First-principles data

[r²SCAN+rVV10] Bi4Au2Ba (#136) (remark: metallic, and in good metals electrons carry most of the heat): K/G = 4.06, longitudinal wave velocity = 2.66 km/s, transverse sound velocity = 1.15 km/s, average sound velocity = 1.30 km/s, Debye temperature (ΘD) = 125 K, minimum lattice thermal conductivity = 0.29 W/(m K)
[r2SCAN] MnIr2Al3 (P4/mmm) (remark: metallic, and in good metals electrons carry most of the heat): K/G = 1.55, longitudinal wave velocity = 5.44 km/s, transverse sound velocity = 3.20 km/s, average sound velocity = 3.55 km/s, Debye temperature (ΘD) = 443 K, minimum lattice thermal conductivity = 1.2 W/(m K)
[r2SCAN] Pd6SiSb2 (#189) (remark: metallic, and in good metals electrons carry most of the heat): K/G = 4.97, longitudinal wave velocity = 4.20 km/s, transverse sound velocity = 1.67 km/s, average sound velocity = 1.90 km/s, Debye temperature (ΘD) = 222 K, minimum lattice thermal conductivity = 0.65 W/(m K)
[r2SCAN] CuNi2La (#166): K/G = 3.52, longitudinal wave velocity = 4.30 km/s, transverse sound velocity = 1.95 km/s, average sound velocity = 2.20 km/s, Debye temperature (ΘD) = 262 K, minimum lattice thermal conductivity = 0.73 W/(m K)
[r2SCAN] Al2ZnIr2MnTi2 (#115) (remark: metallic, and in good metals electrons carry most of the heat): K/G = 1.88, longitudinal wave velocity = 5.94 km/s, transverse sound velocity = 3.31 km/s, average sound velocity = 3.69 km/s, Debye temperature (ΘD) = 457 K, minimum lattice thermal conductivity = 1.2 W/(m K)
[r2SCAN] Au3Rh3La8N (#166) (remark: metallic, and in good metals electrons carry most of the heat): K/G = 3.07, longitudinal wave velocity = 3.32 km/s, transverse sound velocity = 1.58 km/s, average sound velocity = 1.78 km/s, Debye temperature (ΘD) = 173 K, minimum lattice thermal conductivity = 0.39 W/(m K)
[r²SCAN+rVV10] C24H30Ho2O18P6 (#2): K/G = 2.04, longitudinal wave velocity = 3.69 km/s, transverse sound velocity = 2.01 km/s, average sound velocity = 2.24 km/s, Debye temperature (ΘD) = 309 K, minimum lattice thermal conductivity = 0.92 W/(m K)
[r2SCAN] CuTiZr (#123) (remark: metallic, and in good metals electrons carry most of the heat): K/G = 2.32, longitudinal wave velocity = 5.43 km/s, transverse sound velocity = 2.84 km/s, average sound velocity = 3.18 km/s, Debye temperature (ΘD) = 367 K, minimum lattice thermal conductivity = 0.93 W/(m K)
[r²SCAN+rVV10] Sc2Rb3Cl9 (#167): K/G = 2.37, longitudinal wave velocity = 3.29 km/s, transverse sound velocity = 1.71 km/s, average sound velocity = 1.92 km/s, Debye temperature (ΘD) = 189 K, minimum lattice thermal conductivity = 0.41 W/(m K)
[r²SCAN+rVV10] C23H28N2O5 (#5): K/G = 2.25, longitudinal wave velocity = 3.53 km/s, transverse sound velocity = 1.86 km/s, average sound velocity = 2.08 km/s, Debye temperature (ΘD) = 300 K, minimum lattice thermal conductivity = 0.94 W/(m K)
[r2SCAN] Pt3Cu5 (Cmmm) (remark: metallic, and in good metals electrons carry most of the heat): K/G = 3.37, longitudinal wave velocity = 4.43 km/s, transverse sound velocity = 2.04 km/s, average sound velocity = 2.30 km/s, Debye temperature (ΘD) = 291 K, minimum lattice thermal conductivity = 0.86 W/(m K)
[r2SCAN] InPdEu (#189) (remark: metallic, and in good metals electrons carry most of the heat): K/G = 2.57, longitudinal wave velocity = 3.43 km/s, transverse sound velocity = 1.74 km/s, average sound velocity = 1.95 km/s, Debye temperature (ΘD) = 202 K, minimum lattice thermal conductivity = 0.47 W/(m K)
[r²SCAN+rVV10] AgSb (#63) (remark: metallic, and in good metals electrons carry most of the heat): K/G = 3.44, longitudinal wave velocity = 3.44 km/s, transverse sound velocity = 1.58 km/s, average sound velocity = 1.78 km/s, Debye temperature (ΘD) = 188 K, minimum lattice thermal conductivity = 0.46 W/(m K)
[r2SCAN] Cu2Fe2Ca3As4 (#13) (remark: metallic, and in good metals electrons carry most of the heat): K/G = 1.60, longitudinal wave velocity = 5.09 km/s, transverse sound velocity = 2.98 km/s, average sound velocity = 3.30 km/s, Debye temperature (ΘD) = 363 K, minimum lattice thermal conductivity = 0.84 W/(m K)
[r2SCAN] ScMoRh6 (P4/mmm) (remark: metallic, and in good metals electrons carry most of the heat): K/G = 1.71, longitudinal wave velocity = 6.31 km/s, transverse sound velocity = 3.62 km/s, average sound velocity = 4.02 km/s, Debye temperature (ΘD) = 492 K, minimum lattice thermal conductivity = 1.3 W/(m K)
[r²SCAN+rVV10] NiMnFeS3 (P21/m) (remark: metallic, and in good metals electrons carry most of the heat): K/G = 1.54, longitudinal wave velocity = 3.87 km/s, transverse sound velocity = 2.28 km/s, average sound velocity = 2.53 km/s, Debye temperature (ΘD) = 291 K, minimum lattice thermal conductivity = 0.70 W/(m K)